Calculated properties

Within hybrid DFT (HSE06), tetragonal GaB4P4Sb [I-4] is found to have a hole mass (harmonic mean over directions) of 0.347 m_e.
Within DFT-PBEsol, monoclinic Ga2Al3PSb4 [C2] (remark: doubtful: it relaxed to a cell whose proportions differ from the given one's by over 8%) is found to have a hole mass (harmonic mean over directions) of 0.126 m_e.
Within MN12-SX, orthorhombic ordered Ba0.75Sr0.25O [Cmmm] is found to have a hole mass (harmonic mean over directions) of 0.992 m_e.
Within rVV10, a sheet of Zr2Pt3Se10 [C2/m] (2 layers) is found to have a hole mass (harmonic mean over directions) of 0.950 m_e.
Sn2S3Se [P-1] was studied in PBEsol+D3(BJ) (remark: doubtful: differences from other cells or methods may come from unequal k-meshes, smearings or other settings), where its hole mass (harmonic mean over directions) equals 0.650 m_e.
ZnCd3Hg2S6 [P1] was studied in DFT (r2SCAN), where its hole mass (harmonic mean over directions) equals 0.321 m_e, its shear modulus (Hill average) equals 18.31 GPa, its Young's modulus (Hill average) equals 50.00 GPa, its energy of mixing from Cd2HgS3 and Zn2HgS3 in the Cmc21 structure equals 4.034 meV/atom, its Poisson's ratio (Hill average) equals 0.366 and its longitudinal speed of sound in a polycrystal equals 3.921 km/s.
Al3GaSbAs3 [R3m] was studied in DFT (r2SCAN), where its hole mass (harmonic mean over directions) equals 0.203 m_e, its shear modulus (Hill average) equals 41.62 GPa, its Young's modulus (Hill average) equals 104.0 GPa, its energy of mixing from Al3GaSb4 and Al3GaAs4 in the P-43m structure equals 31.52 meV/atom, its Poisson's ratio (Hill average) equals 0.249 and its Vickers hardness (empirical estimate) equals 6.284 GPa.
Within DFT-PBEsol, orthorhombic Pb3CdS4 [Imm2] is found to have a hole mass (harmonic mean over directions) of 0.213 m_e.
A sheet of InPbClI2 [Cmcm] (1 layer) was studied in rVV10, where its hole mass (harmonic mean over directions) equals 0.594 m_e.
trigonal HgSnS [P3m1] was studied in DFT (r2SCAN) (remark: doubtful: the gap is so narrow that the bands may be inverted), where its hole mass (harmonic mean over directions) equals 0.459 m_e.
Within r2SCAN+D3(BJ), a nanosheet of monoclinic KSnFBr2 [P21/m] (1-layer slab) is found to have a hole mass (harmonic mean over directions) of 1.190 m_e.
Within DFT (r2SCAN), orthorhombic Li3ClI2 [Imm2] is found to have a hole mass (harmonic mean over directions) of 1.116 m_e.